Calculated properties

Sc5Mg2Pd2Pt (P4/mbm, No. 127) / DFT-r2SCAN / Pd quadrupolar coupling constant CQ (absolute value): 134 MHz / highest ν_NQR(Pd): 35.5 MHz
Rb2Na2IrO4 (P21/c, No. 14) / r²SCAN shifted to the HSE06 gap / n at 589 nm along the indicatrix axis 3° from the crystallographic c axis: 1.96 / refractive index at 589 nm for light polarized along b: 1.99 / refractive index (589 nm, nearly ⊥ bc plane): 2.12
MgPtGe (F-43m, No. 216) / DFT-r2SCAN (remark: metallic, and in good metals electrons carry most of the heat) / Pugh ratio (K/G): 3.58 / speed of longitudinal sound waves: 4.14 km/s / transverse sound velocity: 1.87 km/s / mean acoustic wave velocity: 2.11 km/s / θ_Debye: 238 K / minimum lattice thermal conductivity: 0.63 W/(m K)
LiAc2RhO6 (C2/m, No. 12) / DFT-r2SCAN / ρλ product along the least favorable axis: 80.1 ×10⁻¹⁶ Ω m² / current spin polarization: -100 %
Ca2PdCu3As4 (P-4m2) / DFT-r2SCAN / average Ca Bader charge: 1.45 e / average Pd Bader charge: -0.40 e / average Cu Bader charge: 0.04 e / average As Bader charge: -0.65 e
LaNiSi2 (Cmcm, No. 63) / DFT-r2SCAN / incompressibility: 115 GPa
HfAu2Zn8 (Immm) / DFT-r2SCAN / PDOS(EF) of hafnium 5d orbitals per eV per atom of Hf: 0.96 / PDOS(EF) of gold 5d orbitals per eV per atom of Au: 0.081 / PDOS(EF) of zinc 3d orbitals per eV per atom of Zn: 0.007
Fe13Ge2 (P-1, No. 2) / DFT-r2SCAN / ħω_p: 4.03 eV / root mean square (RMS) electron velocity on the Fermi surface: 3.82 ×10⁵ m/s / interconnect figure of merit ρλ: 14.3 ×10⁻¹⁶ Ω m² / minimum plasma frequency: 3.87 eV / largest intraband plasma frequency: 4.19 eV / ρλ product along the best axis: 13.2 ×10⁻¹⁶ Ω m²
LiTlCdSe3 (Cm) / r²SCAN+rVV10 / main component Vzz of the EFG tensor at Cd: -2.69 ×10²¹ V/m² / Cd quadrupolar asymmetry parameter ηQ: 0.75
Nb2GaC (R3m, No. 160) / DFT-r2SCAN (remark: metallic, and in good metals electrons carry most of the heat) / electronic heat conductivity λe at 300 K by the Wiedemann–Franz–Lorenz law: 36 W/(m K) / Pugh ratio (K/G): 1.64 / speed of longitudinal sound waves: 6.66 km/s / transverse sound velocity: 3.86 km/s / mean acoustic wave velocity: 4.29 km/s / θ_Debye: 525 K / minimum lattice thermal conductivity: 1.4 W/(m K)
Tl3Pm2TmSe6 (C2/m) / r²SCAN+rVV10 / mh* (⊥ ab plane): 0.17 m_e / mh* along a: 0.42 m_e / mh* (∥ b): 0.42 m_e
K3TlCl4 (I4/mmm, No. 139) / r²SCAN+rVV10 / theoretical minimum direct band gap: 3.93 eV / theoretical Eg (with SOC): 3.28 eV
Si(SO4)2 (C2/m, No. 12) / r²SCAN + spin-orbit coupling / energy separation of the spin-split valence bands: 0.00 meV / coefficient α of the SOC-induced valence-band spin splitting: 0.00 eV Å / energy separation of the spin-split conduction bands: 0.00 meV / spin-splitting parameter α of the conduction band: 0.00 eV Å
TiFeNiSn (F-43m, No. 216) / DFT-r2SCAN / real part ε1 of the complex permittivity for 633 nm light: 10 / imaginary part of the dielectric function at 633 nm: 19
Li4ScUO6 (C2) / r²SCAN+U / magnetic moment per atom: 0.08 Bohr magnetons per atom
half-Heusler ZrRhBi / r²SCAN shifted to the HSE06 gap / α_direct at λ = 589 nm: 11 per μm / ideal solar cell efficiency for a 0.5 μm thick absorber with direct absorption only: 20.6 %
Ba3Zn2Sn2 (C2/m, No. 12) / DFT-r2SCAN / mean imaginary part of the interband dielectric function from 800 to 2500 nm: 16
Ti3VGa2N2 (P3m1, No. 156) / DFT-r2SCAN / log-log slope of magnetic moment versus volume: 3.79 / bulk modulus of elasticity: 170 GPa
W3Mn (Pm-3n, No. 223) / DFT-r2SCAN / average W Bader charge: -0.05 e / average Mn Bader charge: 0.15 e
Cs2AgRuCl6 (Fm-3m, No. 225) / r²SCAN+rVV10 / average Cs Bader charge: 0.87 e / average Ag Bader charge: 0.71 e / average Ru Bader charge: 1.20 e / average Cl Bader charge: -0.61 e
Ca2Ag3Al5 (P-4m2) / DFT-r2SCAN / unscreened Drude ħω_p: 5.22 eV / minimum unscreened ħω_p over polarizations: 3.95 eV / energy of the lowest plasmon mode: 11.73 eV / plasmonic FOM (−Re ε/Im ε) at 633 nm: 0.24 / absorptance averaged over the solar spectrum in the opaque limit: 34 % / T_vis of a 10 nm film: 19 %
K2LiGaBi2 (Ibam) / r²SCAN+rVV10 / effective mass of electrons: 0.77 m_e
C11H11FO2 (P21) / r²SCAN+rVV10 / incompressibility: 13 GPa
ordered Cs0.25K0.75H (I4/mmm, No. 139) / DFT-HSE06 / theoretical minimum direct band gap: 3.52 eV / theoretical Eg (with SOC): 3.50 eV
KPrTe2 (R-3m, No. 166) / r²SCAN+rVV10 / tellurium 5p band centre (filled states only, valence band top at zero): -1.48 eV
ScTaFe2 (Fm-3m, No. 225) / DFT-r2SCAN / real part ε1 of the complex permittivity for 633 nm light: 9.0 / imaginary part of the dielectric function at 633 nm: 24
Ni2RhGe (Fmmm, No. 69) / DFT-r2SCAN / density of states at the Fermi energy: 0.52 per eV per atom
C11H9CuIN3O (P-1, No. 2) / r²SCAN + spin-orbit coupling / energy separation of the spin-split valence bands: 0.00 meV / coefficient α of the SOC-induced valence-band spin splitting: 0.00 eV Å / energy separation of the spin-split conduction bands: 0.00 meV / spin-splitting parameter α of the conduction band: 0.00 eV Å
Ba4CuZn (P4/mmm, No. 123) / r²SCAN+rVV10 / cell volume per atom: 41.0 A^3/atom
TaF5 (Cc, No. 9) / r²SCAN+rVV10 / 5d-projected electron count per Ta site in the occupied bands: 2.0 / tantalum 5d band centre (filled states only, valence band top at zero): -3.15 eV / 2p-projected electron count per F site in the occupied bands: 5.5 / fluorine 2p band centre (filled states only, valence band top at zero): -1.77 eV
Fr2CuMnS4 (Fddd, No. 70) / r²SCAN+rVV10 / E_VBM − E_VBM(opposite spin): 0.18 eV / opposite-spin conduction band edge above the CBM: 0.95 eV
Hf3Ga5 (Cmcm, No. 63) / DFT-r2SCAN / ħω_p: 3.31 eV / root mean square (RMS) electron velocity on the Fermi surface: 4.59 ×10⁵ m/s / interconnect figure of merit ρλ: 22.0 ×10⁻¹⁶ Ω m² / minimum plasma frequency: 3.16 eV / largest intraband plasma frequency: 3.58 eV / ρλ product along the best axis: 19.7 ×10⁻¹⁶ Ω m²